DFT results

- zinc-blende cobalt mononitride: r2SCAN with spin–orbit coupling cobalt orbital moment m_orb for S ∥ a 0.033 μ_B
- Fe6 Ge1 Mn1 in P-6m2: r2SCAN with spin–orbit coupling μ_orb of Mn (spins ∥ c) 0.010 μ_B, manganese orbital moment m_orb for S ∥ a 0.011 μ_B
- I1 Te1 V1 in P21/m: r2SCAN with spin–orbit coupling orbital magnetic moment of vanadium with spins along the b axis -0.017 μ_B, orbital magnetic moment of tellurium with spins along the b axis 0.031 μ_B, orbital magnetic moment of iodine with spins along the b axis 0.014 μ_B, mL(V) with the spin axis along [1 0 0.23] 0.001 μ_B, mL(I) with the spin axis along [1 0 0.23] 0.012 μ_B
- Fe4 Pd2 Rh5 in C2/m: r2SCAN with spin–orbit coupling orbital magnetic moment of palladium with spins along the b axis 0.037 μ_B, Pd orbital moment for magnetization along [304] 0.039 μ_B
- As2 Cr1 La1 O8 in P-3m1: r2SCAN with spin–orbit coupling mL(Cr) with the spin axis along [−0.01 −0.02 1] -0.027 μ_B
- FeNi2 in C2/m: r2SCAN with spin–orbit coupling mL(Fe) with the spin axis along [0.64 0 1] 0.053 μ_B, orbital magnetic moment of iron with spins along the b axis 0.055 μ_B
- Fe2 Pd9 Ti1 in P4/mmm: r2SCAN with spin–orbit coupling μ_orb of Fe (spins ∥ c) 0.067 μ_B, iron orbital moment m_orb for S ∥ a 0.064 μ_B
- Fe1 In3 Pt12 in P4/mmm: r2SCAN with spin–orbit coupling μ_orb of Fe (spins ∥ c) 0.066 μ_B, iron orbital moment m_orb for S ∥ a 0.062 μ_B
- Cu1 Fe1 Ga2 Ir4 in P4/mmm: r2SCAN with spin–orbit coupling μ_orb of Fe (spins ∥ c) 0.087 μ_B, μ_orb of Ir (spins ∥ c) 0.034 μ_B, iron orbital moment m_orb for S ∥ a 0.067 μ_B, iridium orbital moment m_orb for S ∥ a 0.043 μ_B
- Mn1 P3 Pt7 Sr2 in I-4m2: r2SCAN with spin–orbit coupling μ_orb of Mn (spins ∥ c) 0.027 μ_B, manganese orbital moment m_orb for S ∥ a 0.023 μ_B
- TiMnRuIr in F-43m: r2SCAN with spin–orbit coupling Mn orbital moment for magnetization along [1 −1 1] 0.033 μ_B, Ir orbital moment for magnetization along [1 −1 1] 0.031 μ_B, Ti orbital moment for magnetization along [110] 0.011 μ_B, Mn orbital moment for magnetization along [110] 0.040 μ_B
- Fe1 Ge4 Ni1 in I4/mcm: r2SCAN with spin–orbit coupling μ_orb of Fe (spins ∥ c) 0.046 μ_B, iron orbital moment m_orb for S ∥ a 0.041 μ_B
- F4 Rb1 V1 in Cmmm: r2SCAN with spin–orbit coupling μ_orb of V (spins ∥ c) -0.045 μ_B, vanadium orbital moment m_orb for S ∥ a -0.033 μ_B
- Cu1 Fe2 Pt9 in P4/mmm: r2SCAN with spin–orbit coupling μ_orb of Fe (spins ∥ c) 0.068 μ_B, iron orbital moment m_orb for S ∥ a 0.064 μ_B, copper orbital moment m_orb for S ∥ a 0.011 μ_B
- MnNiAs in P-62m: r2SCAN with spin–orbit coupling μ_orb of Mn (spins ∥ c) 0.012 μ_B, μ_orb of Ni (spins ∥ c) 0.022 μ_B, manganese orbital moment m_orb for S ∥ a 0.012 μ_B, nickel orbital moment m_orb for S ∥ a 0.012 μ_B
- Ga5 Mn1 Sc6 in Immm: r2SCAN with spin–orbit coupling manganese orbital moment m_orb for S ∥ a 0.020 μ_B, orbital magnetic moment of manganese with spins along the b axis 0.011 μ_B
- Al1 Ir2 Mn1 in P4/mmm: r2SCAN with spin–orbit coupling Ir orbital moment for magnetization along [1 −1 0] -0.013 μ_B, Ir orbital moment for magnetization along [110] -0.003 μ_B
- Co3 Ga1 in P63/mmc: r2SCAN with spin–orbit coupling μ_orb of Ga (spins ∥ c) -0.002 μ_B, gallium orbital moment m_orb for S ∥ a -0.001 μ_B
- Co1 Ir6 V1 in P4/mmm: r2SCAN with spin–orbit coupling cobalt orbital moment m_orb for S ∥ a 0.084 μ_B
- titanium monotelluride in Pnma: r2SCAN with spin–orbit coupling tellurium orbital moment m_orb for S ∥ a 0.003 μ_B, μ_orb of Ti (spins ∥ c) -0.022 μ_B, μ_orb of Te (spins ∥ c) 0.003 μ_B
- Mn2GaC MAX phase in P63/mmc: r2SCAN with spin–orbit coupling μ_orb of Mn (spins ∥ c) 0.019 μ_B, manganese orbital moment m_orb for S ∥ a 0.027 μ_B
- Fe6NiPt5 in Immm: r2SCAN with spin–orbit coupling orbital magnetic moment of nickel with spins along the b axis 0.013 μ_B, nickel orbital moment m_orb for S ∥ a 0.033 μ_B
- ordered Rb1.5Na0.5MnBr4 in P-3m1: r2SCAN with spin–orbit coupling mL(Mn) with the spin axis along [−0.02 −0.03 1] 0.009 μ_B, manganese orbital moment m_orb for S ∥ a 0.015 μ_B
- Fe1 Pd2 Pt5 in I4/mmm: r2SCAN with spin–orbit coupling μ_orb of Fe (spins ∥ c) 0.071 μ_B, μ_orb of Pd (spins ∥ c) 0.025 μ_B, iron orbital moment m_orb for S ∥ a 0.069 μ_B, palladium orbital moment m_orb for S ∥ a 0.003 μ_B